Simulation summary

crystal; space group; theory; polycrystalline longitudinal sound velocity [km/s]; transverse sound velocity v_t of the polycrystalline aggregate [km/s]; Debye temperature from elastic wave velocities [K]
CdZnCsBO₃Cl₂; R3; DFT (PBEsol); 3.645; 1.785; 205.5
BaKAs; F4̄3m; PET-OMat-S (machine-learned potential); 2.978; 1.513; 146.9
Ga4In2N2Sb3As; P1; DFT (PBEsol); 4.404; 2.400; 283.1
AlAgSiTe₂Se₂; C2; DFT (PBEsol); 3.464; 1.938; 214.7
IrGaGe; F-43m; SevenNet-l3i5 (machine-learned potential); 3.847; 0.897; 117.5
BaSrLa4Zn2O10; I422; DFT (PBEsol); 5.291; 2.854; 387.1
Y6Pd2Li3Ag; I4mm; DFT (PBEsol); 4.004; 2.167; 253.5
Hg₃BeS₄; P4̄3m; PET-OMat-S (machine-learned potential); 3.646; 1.866; 218.4
Ni₄ZrHfB₄; Cmmm; DFT (PBEsol); 7.176; 4.188; 640.6
KRbS; F4̄3m; PET-OMat-S (machine-learned potential); 3.405; 1.793; 178.3
VNbTa; Imma; DFT (PBEsol); 5.051; 2.332; 308.1
InCu₂BSe₄; I4̄; DFT (PBEsol); 4.516; 2.308; 282.7